Calculated properties

orthorhombic Fe14AlSn (Cmmm) / DFT-r2SCAN / calculated band-gap energy: 0.00 eV
rhombohedral PuCo3 (R-3m), +1% biaxial strain in the (0001) plane / DFT-PBEsol (remark: doubtful) / a-axis length: 4.857 Å / cell length c: 23.76 Å / ρ_calc: 12.96 g/cm^3 / mean nearest-neighbour distance: 2.504 Å / smallest first-neighbour distance of plutonium: 2.798 Å / distance from Pu to its farthest first-shell neighbor: 3.339 Å; vs experiment: unstrained PuCo3 (PuNi3 type, R-3m): a = 5.003, c = 24.42 Å
ZrNbFe3Co (R3m) / PBEsol+DMFT / largest long-lived d-shell local moment in the paramagnetic state: 0.663 μ_B / largest instantaneous d-shell magnetic moment: 1.920 μ_B / ratio of the quasiparticle effective mass to the band mass: 1.787
monoclinic K2SnSeTe (P2_1/m) / mTASK (remark: doubtful) / absorption edge at α = 10 μm⁻¹: 1.972 eV / 589 nm reflectivity: 31.60 %
tetragonal SrSc2InGe (I4mm) / BEEF-vdW / enthalpy of formation: -0.40 eV atom⁻¹
orthorhombic RuF2Br2 (Cmmm) / rVV10 (remark: not the ground state) / mean atomic volume: 20.0 Å^3/atom
tetragonal Pd7In (I4/mmm), -4.5% uniaxial strain along [001] / DFT-r2SCAN / calculated band-gap energy: 0.00 eV
monoclinic PbHfSiO5 (C2/c) / DFT-HSE06 / calculated direct band gap: 4.895 eV / reciprocal of the direction-averaged inverse hole effective mass: 1.133 m0